According to PBEsol ΔSCF on r2SCAN+rVV10 geometries, a surface W atom (bonded to 10 W, and to N of the adsorbate; 0.2 Å above the adsorbate-free surface's top heavy atom; one of 3 alike) beside intact adsorbed SiH(NMe2)3 on bare (110)-oriented tungsten surface (adsorption density 0.88 nm⁻²) (remark: its lab check passed, but had no case like this; at best metastable, as a reacted form is lower) has a W 4f7/2 BE (vs. EF, one-point calibration to experiment) of 31.36 eV and a W 4f7/2 core-level shift with respect to the substrate line of -0.03 eV.
At the transition-state theory on r2SCAN+rVV10 level, the reaction N-H* + TiBr4 → N-TiBr3* + HBr (first ligand exchange) on TiN(111) where the next N layer is entirely NH (periodic surface cell, 0.93 nm²) (remark: this method missed its lab check on barriers; a higher saddle may lie on the way; a lower path may exist; the products lie above the transition state) shows a log10(rate/s⁻¹) per free site from the gas at 1 Torr, 300 °C of 3.6, a log10(rate/s⁻¹) per free site from the gas at 1 Torr, 400 °C of 3.2, a log10 k (s⁻¹) for barrier crossing from the adsorbed state, 100 °C of 0.7, a log10 k (s⁻¹) for barrier crossing from the adsorbed state, 200 °C of 3.0, a log10 k (s⁻¹) for barrier crossing from the adsorbed state, 300 °C of 4.6 and a log10 k (s⁻¹) for barrier crossing from the adsorbed state, 400 °C of 5.7.
At the HSE06 hybrid DFT level, a K-for-Ga substitution in beta-gallia (charge +1, spin 3/2, on the Ga site with 4 O at a mean 1.84 Å, about C1 symmetry, nucleus: Ga with 6 O at 1.93 to 2.09 Å, 1.98 Å from the atom with the most spin) (remark: a lower, rearranged state exists; the isotropic part lacks core polarization) shows a smallest-magnitude principal value of the ⁶⁹Ga hyperfine tensor of -28.3 MHz, an intermediate-magnitude principal value of the ⁶⁹Ga hyperfine tensor of -28.6 MHz and a largest-magnitude principal value of the ⁶⁹Ga hyperfine tensor of -28.8 MHz.
According to LC-ωPBE-D3(BJ)/SMD//B3LYP-D4 with no outer waters and a literature proton hydration energy, the solution equilibrium [Sr(C₃H₃O₄)(H₂O)₆]^+ + H₂O <=> [Sr(C₃H₂O₄)(H₂O)₇] + H^+ (water as solvent) (ligand, in any protonation state: malonate) (remark: the same calculation in ωB97M-V/SMD missed its lab check; the method's mean absolute error on like measurements is 4.1 log units) has a negative base-10 logarithm of the acid dissociation constant at 25 °C of 9.6.
At the PBEsol on HSE06 geometries level, an Os-for-Ti substitution in rutile titania (#136) (charge +2, spin 1, about C2h symmetry, nucleus: O with 3 Ti at 1.90 to 1.97 Å, 5.44 Å from the atom with the most spin, mean of 2 alike) shows an isotropic hyperfine parameter a for ¹⁷O of -1.44 MHz, an A_dip(¹⁷O) (A∥ = A_iso + 2A_dip) of -0.09 MHz, a ¹⁷O quadrupole coupling constant of 0.98 MHz and a Voronoi spin population of the atom of 0.001 electrons.
According to r2SCAN meta-GGA, an O atom (bonded to 2 In and 2 Ga; 3.66 Å from the defect) at an O vacancy with one H 2.2 Å away (charge -1; as H on metal; the missing O was bonded to 3 Ga; the metals nearest to the vacant site are Ga at 1.5 Å, Ga at 1.6 Å, Ga at 2.2 Å, In at 3.2 Å and Ga at 3.4 Å) in In-Ga-O in the amorphous phase (In:Ga at. ratio 1:5) (remark: not checked against measurements; a learned potential made the glass; metals trap two of the electrons, and in HSE06 such forms are almost never as stable as charge +1; without the cell's charged background, about 0.2 eV higher per unit of positive charge; with the core hole its sign may differ) has an O 1s BE shift (initial state only) vs. mean O BE of the defect-free film of 0.06 eV and an initial-state ΔBE(O 1s) vs. the same atom without the defect of -0.03 eV.
According to HSE06-D3(BJ)//r2SCAN+rVV10, the etch step (*O)2SiCl2 + Cl2(g) → (*O)SiCl3 + *OCl (Cl2 breaking the Si-O back bond; once the site has reacted with 1 HCl) on α-cristobalite SiO₂(101) surface with 4.9 single silanols/nm² (supercell cross-section 1.63 nm²) (remark: not checked against measurements) has a binding energy of the reactant to the surface (negative if bound) of -0.35 eV and a ΔE_rxn from isolated reactants to product of 1.28 eV.
At the RPBE//rev-vdW-DF2 level, the reaction Al(hfac)Cl2* → AlCl2* + hfac* on Al/Cu-terminated η2-CuAl(001) (axes b < c < a) (hfac: hexafluoroacetylacetonate) (remark: this method puts whole depositions too far uphill) shows an energy change of the surface reaction, each species adsorbed on its own of 0.53 eV.
At the r2SCAN+rVV10 level, a zero-bias MIM junction of FE Hf₀.₅Zr₀.₅O₂(001) (Pca2_1) with W(110) on both sides (8-cation-layer film, cation-ordered, strained bcc W electrodes matching the film, abrupt single domain, cubic fluorite taken as zero polarization, Ta in place of W in the top electrode's first plane) (remark: not checked against measurements) shows a polarisation-induced change in mean electron barrier Δφn (both interfaces, up state minus down state) of -0.25 eV, a [E(P↑) − E(P↓)]/A of 0.62 J m-2 and a top-electrode voltage that equalises the energies of the two polarisation states (to first order) of -0.54 V.
According to HSE06 on r2SCAN geometries, an O atom (bonded to 1 In and 2 Ga; 2.96 Å from the defect) at an O vacancy holding one H (charge +1; as H on metal; the missing O was bonded to 1 In and 2 Ga; nearest metals Ga at 1.9 Å, In at 2.3 Å, Ga at 2.8 Å, In at 3.5 Å and In at 3.6 Å) in In-Ga-O in the amorphous phase (In:Ga at. ratio 1:1) (remark: such values missed their lab check; a learned potential made the glass) has an oxygen-17 quadrupolar coupling C_Q of 3.78 MHz.
At the r2SCAN ΔSCF on HSE06 geometries level, a Si atom (bonded to 1 Cl at 2.14 Å and 3 Si at 2.31 to 2.41 Å; bonded to the added Cl; 1.0 Å into the Si from the interface) at a Si dangling bond (backed by three Si) with added Cl (charge 0; at the interface) in a stack of HfO2 on Si(001) (remark: atoms' shifts narrowly missed their lab check; one small model of the interface; the frozen core made Si's shifts 12% too large in test molecules) shows a Si 2p chemical shift relative to the same atom in the absence of the defect of 0.44 eV.
At the DD-PBE0 on HSE06 geometries level, a Mn-for-Ga substitution complexed with a Ga vacancy defect in gallium(III) nitride (GaN) (charge +2, spin 5/2, about Cs symmetry, nucleus: Ga with 4 N at 1.93 to 1.95 Å, 6.11 Å from the atom with the most spin, mean of 2 alike) (remark: a state with opposed spins is lower; the ground state is unsure) shows an e²qQ/h for ⁶⁹Ga of 12.0 MHz and a Voronoi spin population of the atom of -0.004 electrons.
At the HSE06 hybrid DFT level, a C-for-O substitution complexed with a Nb-for-Zr substitution in monoclinic zirconium oxide (charge 0, spin 1/2, on the O site with 4 Zr at a mean 2.21 Å, about C1 symmetry, nucleus: C with 1 Nb at 2.01 Å and 3 Zr at 2.27 to 2.38 Å, part of the defect and with the most spin) (remark: this charge is never the stable one) shows an A_iso(¹³C) of 32.0 MHz, a dipolar part of the ¹³C hyperfine interaction, (A∥ − A_iso)/2 of 56.7 MHz, a Voronoi spin population of the atom of 0.696 electrons, a s-orbital spin population in the atom's PAW sphere of 0.016 electrons and an atomic p spin population ρp (PAW sphere) of 0.339 electrons.
At the PBEsol + Landauer transport level, Co substituting for Ni at the Σ3 (111)[1-10] symmetric tilt grain boundary in CsCl-type NiAl (3.52 solute atoms per nm²) (remark: the same calculation in r2SCAN missed its lab check on pure metals' clean boundaries; what a magnetic solute adds depends strongly on the functional; the functionals differ on the solute's moment; may not be converged; its magnetic state is unsure) shows a spin-up areal resistance of 1.57 fΩ m² and a spin-down specific resistance of 1.57 fΩ m².
According to HSE06 ΔSCF on r2SCAN geometries, an O atom (neighbours Zn at 2.02 Å (which has 3 O), Zn at 2.11 Å (4 O), In at 2.20 Å (5 O), In at 2.22 Å (5 O); 3.0 Å from the defect) at an O vacancy holding one H (charge +1; as H on metal; the missing O was bonded to 4 Zn; nearest metals Zn at 1.9 Å, Zn at 2.0 Å, Zn at 2.2 Å, Zn at 2.3 Å and Zn at 2.7 Å) in In-Zn-O in the amorphous phase (In:Zn at. ratio 1:5) (remark: not checked against measurements; a learned potential made the glass; without the cell's charged background, about 0.2 eV higher per unit of positive charge) has a ΔEB(O 1s) with respect to the pristine-film O average of 0.22 eV.
According to LDA on r2SCAN+rVV10 geometries, free-standing α-Al₂O₃ in the corundum structure (R-3c, (0001) slab, thickness = 7 cation layers) (1 substitutional Sc on Al sites per 78 Å² cell, first cation layer, no adsorbates, 2×2 in-plane supercell, hkl relative to a 4.8 Å × 4.8 Å × 13.0 Å cell) (remark: the same calculation in r2SCAN+rVV10 missed its lab check) has an energy of segregation from the centre of the film (negative if favourable) of -0.565 eV per Sc.
According to binary-encounter-Bethe (BEB) theory on Hartree-Fock orbitals with an ωB97M-V threshold, gaseous Co(CO)(NO)(thf) (name: carbonyl(nitrosyl)(tetrahydrofuran)cobalt) (remark: not checked against measurements; its ionization threshold is unsure; Hartree-Fock's electronic state differs from DFT's, so it's rougher; spin-contaminated) has a Maxwellian-averaged ionization rate coefficient at an electron temperature of 2 eV of 6.7e-16 m³/s, a Maxwellian-averaged ionization rate coefficient at an electron temperature of 3 eV of 3.7e-15 m³/s, a Maxwellian-averaged ionization rate coefficient at an electron temperature of 5 eV of 2e-14 m³/s and a Maxwellian-averaged ionization rate coefficient at an electron temperature of 10 eV of 1.1e-13 m³/s.
At the ωB97M-V//ωB97X-D3(BJ) level, the gas-phase ligand exchange Sc(Me-amd)Cp2 + Si2H6 → ScHCp2 + CH3NC(CH3)N(CH3)SiH2SiH3 (Me-amd: N,N'-dimethylacetamidinate) (remark: not checked against measurements) shows a singlet TS enthalpy at 298 K with respect to the isolated reactants (step 2 of 2) of 58.5 kJ/mol.
According to r2SCAN meta-GGA, orthorhombic nickel trialuminide (NiAl₃) (#62) (cementite-type structure, axes c < a < b, in shear on (010) along [100], other stresses relaxed) has a true shear stress at a shear strain of 21% of 11.8 GPa, a true shear stress at a shear strain of 22.8% of 11.7 GPa and a true shear stress at a shear strain of 24.5% of 11.0 GPa.
According to harmonic transition-state theory on rev-vdW-DF2, the dissociation of adsorbed SiH₂Cl₂ into adsorbed SiH₂Cl and Cl on CO-precovered Ni/Si-terminated NiSi(111) (8.6 CO/nm²) (cell cross-section 1.16 nm^2) (remark: this method missed its lab check on clean surfaces' barriers; the barrier may be too high, as the path starts above the reactants' lowest state; the layer rearranges into a higher form than its reference, and a lower one may exist) has a log10(reaction probability per collision from the gas) at 300 °C, site blocking by the layer ignored of -27.4.
According to HSE06 on r2SCAN geometries, a Ga atom (bonded to 4 O at 1.83 to 1.89 Å) (the higher in coupling of 2 such) in amorphous Ga-Zn oxide (Ga:Zn = 2:1) (defect-free, quenched sample 3) (remark: such values missed their lab check; a learned potential made the glass) has a C_Q(⁷¹Ga) of -10.7 MHz.
At the r2SCAN+rVV10//rev-vdW-DF2 level, the reaction Hf(CH3)2Cp2* → Hf(cyclo[CCHCHCHCH])(CH3)2(Cp)* + H* on Hf/N-terminated HfN(100) (remark: the same calculation in rev-vdW-DF2 missed its lab check; an adsorbed state has a lower form, perhaps behind a barrier; the saddle has no imaginary mode on a rigid slab) shows a transition-state energy relative to the adsorbed reactant of 0.46 eV.
According to r2SCAN on r2SCAN+rVV10 geometries, the reaction Ge-O + NH3 → Ge-NH2 + H-O of one molecule with one Ge-O bond in glassy GeO₂ (site-averaged over 3 representative bonds) (remark: barely checked against measurements; a learned potential made the glass; probably about 0.2 eV too low, to judge by coupled cluster on molecules; at some sites the attacked bond doesn't fully break; a higher saddle may lie on the way; at some sites it includes a lasting rearrangement of the glass; at some sites a higher saddle may lie on the way) has an E(TS) − E(free molecule) − E(empty glass) of 1.07 eV.
According to ωB97M-V/SMD//B3LYP-D4, the aqueous cleavage of the Sn-O bond of Sn(CH3)2(OH)-OSn(OH)2CH3 (a cluster model of a tin-oxo resist) by water (3 further explicit waters, in pure water, hydrolysis) (remark: this method missed its lab check; rough, as its top isn't a saddle; the metal has fewer neighbors than in many solids, so may react far more easily than its film; the metal may hold too few waters; ωB97M-V's barriers on metals are below measured ones; forms with a further bridge, which can be much lower, were left out) has a Gibbs energy of activation at 25 °C taken as the largest increase from the reactants or any preceding minimum of 26.3 kJ/mol and a log10 of the reaction rate per bond in 1/s from the Eyring equation for pure water at 25 °C of 8.2.